First-principles data

Task: estimate the rev-vdW-DF2 result for ordered SnS$_{0.125}$Se$_{0.875}$ (space group No. 8).
Answer: ⟨d⟩ from the Sn site to its 3 NNs 2.795 Å